Computed values

According to PBEsol ΔSCF on r2SCAN+rVV10 geometries, a surface Ta atom (bonded to 5 O, and to N of the adsorbate; 3.7 Å below the adsorbate-free surface's top heavy atom) beside intact adsorbed pyridine on amorphous Ta2O5 with a surface OH density of 4.7 nm⁻² (coverage 0.79 per nm²) (remark: its lab check passed, but had no case like this; one small patch, and a learned potential made the glass; the surface is metastable, as it has a lower form; its calibration, in a metal, may not carry over; less sure for a transition metal in a compound) has an E_B(Ta 4f7/2) (adsorbate-free surface E_vac = 0, calibrated to one experimental line) of 30.21 eV.
At the PBEsol ΔSCF on r2SCAN+rVV10 geometries level, a surface Ta atom (bonded to 2 H and 10 Ta, and to P of the adsorbate; 0.2 Å above the adsorbate-free surface's top heavy atom) beside reacted PH3 (split into P (on Ta) and 3 × H (on Ta)) on pristine Ta(110) (coverage 0.81 per nm²) (remark: its lab check passed, but had no case like this; other products may be lower) shows a Ta 4f7/2 binding energy (referenced to the Fermi level, calibrated to one measured line) of 22.35 eV and a ΔBE(Ta 4f7/2) vs. the substrate peak of 0.78 eV.
According to PBEsol ΔSCF on r2SCAN+rVV10 geometries, a surface Ta atom (bonded to 5 N, and to O of the adsorbate; 0.2 Å below the adsorbate-free surface's top heavy atom) beside intact adsorbed MoOCl4 on clean, distorted cubic TaN(100) surface (coverage 0.65 per nm²) (remark: its lab check passed, but had no case like this; the thin slab distorts; the surface is metastable, as it has a lower form; partly dissociated, with a bond stretched by over 18%; the slab is probably too thin, so it may be 0.4 eV off; its calibration, in a metal, may not carry over; at best metastable, as a reacted form is lower) has a Ta 4f7/2 binding energy (referenced to the Fermi level, calibrated to one measured line) of 23.99 eV.
At the HSE06 ΔSCF on r2SCAN+rVV10 geometries level, a Ta atom (in C12H29N3Ta; bonded to 3 N, and to 2 O of the surface) of the adsorbed product of the step O-H* + Ta(NtBu)(NEt2)3 → O-Ta(NtBu)(NEt2)2* + HNEt2 on amorphous InGaZnO4 with a surface OH density of 6.9 nm⁻² (coverage 0.86 per nm²) (remark: its lab check passed, but had no case like this; one small patch, and a learned potential made the glass; the surface is metastable, as it has a lower form; its calibration, in a metal, may not carry over; the product may have lower forms; less sure for a transition metal in a compound) shows an E_B(Ta 4f7/2) (adsorbate-free surface E_vac = 0, calibrated to one experimental line) of 28.90 eV.